First-principles data

At the r²SCAN level, the W-C pair (W on Ru's site and interstitial C) in Ru (P6_3/mmc, #194) (96-site supercell) (remark: not checked against measurements; may not be converged with the k-mesh; only an order of magnitude, with no vibrational entropy) shows a log₁₀ K_pair at 100 °C (dilute-limit equilibrium ratio of pair concentration to the product of isolated-solute concentrations, all per host atom) of 2.7 and a log₁₀ K_pair at 400 °C (dilute-limit equilibrium ratio of pair concentration to the product of isolated-solute concentrations, all per host atom) of 2.0.